First-principles data

| compound | space group | method | elastic shear modulus [GPa] | Young's modulus E [GPa] |
|---|---|---|---|---|
| G-phase Ta6Co16Ge7 | - | r²SCAN | 117 | 299 |
| La16Al13 | P-62m, no. 189 | GGA-PBEsol | 27 | 68 |
| Zr2S | Pnnm | r²SCAN | 70 | 180 |
| Sr(SH)I | P21/m | r²SCAN+rVV10 | 10 | 28 |